Compound  Symmetry  Theory  Result  experimental value
Ba3Ge4P6  #11  r2SCAN+rVV10 shifted to the HSE06 gap  refractive index along c* at a wavelength of 589 nm 3.62; na(589 nm) 3.65; refractive index nb at 589 nm 3.69  -
BaBiMgF7  #14  r2SCAN shifted to the HSE06 gap  refractive index at 589 nm in a direction 16° from the a axis 1.61; principal index of refraction at λ = 589 nm with vibration direction 20° from c 1.63; refractive index nb at 589 nm 1.64  -
ordered Mg0.5Cd0.5Se  #160  r2SCAN+rVV10 shifted to the HSE06 gap  index of refraction at 589 nm for light polarized perpendicular to the c-axis 2.45; refractive index n in the crystallographic c direction at λ = 589 nm 2.42  -
Cs2AgP2O7  #9  r2SCAN shifted to the HSE06 gap  refractive index at 589 nm in a direction 19° from the a axis 1.66; refractive index nb at 589 nm 2.17; principal index of refraction at λ = 589 nm with vibration direction 38° from c 2.91  -
C13H13NO3S  #2  r2SCAN+rVV10 shifted to the HSE06 gap  principal index of refraction at λ = 589 nm with vibration direction 18° from c 1.67; index of refraction at 589 nm along a principal axis tilted 32° from b 1.82; refractive index at 589 nm in a direction 46° from the a axis 1.90  -
InTe  #166  r2SCAN+rVV10 shifted to the HSE06 gap  index of refraction at 589 nm for light polarized perpendicular to the c-axis 3.44; refractive index n in the crystallographic c direction at λ = 589 nm 3.64  -
PbZnVO4(OH)  #62  r2SCAN shifted to the HSE06 gap  na(589 nm) 2.19; refractive index nb at 589 nm 2.21; refractive index n in the crystallographic c direction at λ = 589 nm 2.25  -
ordered LaOI0.5Cl0.5  #99  r2SCAN shifted to the HSE06 gap  index of refraction at 589 nm for light polarized perpendicular to the c-axis 2.09; refractive index n in the crystallographic c direction at λ = 589 nm 2.04  -
C8H6Br2CdN4  #63  r2SCAN+rVV10 shifted to the HSE06 gap  na(589 nm) 2.10; refractive index nb at 589 nm 2.02; refractive index n in the crystallographic c direction at λ = 589 nm 1.70  -
CaHAsO4·2H2O  #9  r2SCAN+rVV10 shifted to the HSE06 gap  principal index of refraction at λ = 589 nm with vibration direction 43° from c 1.61; refractive index at 589 nm in a direction 11° from the a axis 1.63; refractive index nb at 589 nm 1.64  refractive index = 1.589 (pharmacolite, monoclinic, at 589 nm)
NaY(SeO3)2  Pna21  r2SCAN shifted to the HSE06 gap  na(589 nm) 1.78; refractive index nb at 589 nm 1.84; refractive index n in the crystallographic c direction at λ = 589 nm 1.90  -
Fr2PbCl4  #139  r2SCAN+rVV10 shifted to the HSE06 gap  index of refraction at 589 nm for light polarized perpendicular to the c-axis 1.89; refractive index n in the crystallographic c direction at λ = 589 nm 1.83  -